Simulation summary

rhombohedral Zr₂Mo₂C₃ [No. 166] by DFT (PBEsol) => elastic constant C33 423.8 GPa, elastic constant C44 110.5 GPa, Poisson's ratio (Hill average) 0.286, longitudinal speed of sound in a polycrystal 7.409 km/s, transverse speed of sound in a polycrystal 4.058 km/s, elastic Debye temperature 581.6 K
orthorhombic BaCd₂O₃ [No. 71] by AM05 => mean electron mass 0.19 m_e
orthorhombic CaRh₂C₂ [No. 70] by DFT (PBEsol) => phonon-limited resistivity at 300 K 92.8 μΩ cm
cubic YPdP [No. 216] by TPSS => mean electron mass 0.43 m_e
tetragonal K₂ScH₅ [No. 123] by vdW-DF3-opt1 => elastic constant C13 5.73 GPa, elastic constant C33 65.89 GPa, elastic constant C44 7.55 GPa, Poisson's ratio (Hill average) 0.251, longitudinal speed of sound in a polycrystal 4.518 km/s, transverse speed of sound in a polycrystal 2.605 km/s
orthorhombic LaO₂ [No. 38] by AM05 => volume 15.2 Å³/atom
Ir4Ga3Ge [P4/mmm] by PET-OMat-S (machine-learned potential) => elastic constant C44 46.86 GPa, Poisson's ratio (Hill average) 0.371, longitudinal speed of sound in a polycrystal 4.334 km/s, transverse speed of sound in a polycrystal 1.960 km/s, elastic Debye temperature 270.0 K
tetragonal Mn₂GeSe₄ [No. 121] by DFT (PBEsol) (remark: without LO-TO splitting) => top optical phonon 255 cm-1
tetragonal CaZr₂Ag₂ [No. 139], in the CaZr₂Pt₂ lattice by DFT (r2SCAN) => mean distance to the nearest neighbour 2.777 Å, mean distance from the Ag site to its 5 nearest neighbours 2.679 Å
tetragonal MgYPtGe₂ [No. 119] by hybrid DFT (HSE06) => energy of formation -0.87 eV/atom
orthorhombic ZnLa₂ [No. 63], in the MgLa₂ lattice by PET-MAD-S 1.6 (machine-learned potential) (remark: doubtful: it relaxed to a cell whose proportions differ from the given one's by over 8%; without LO-TO splitting) => top optical phonon 108 cm-1
rhombohedral V₃MoO₆ [No. 146] by DFT (r2SCAN) (remark: doubtful) => calculated band gap 0.00 eV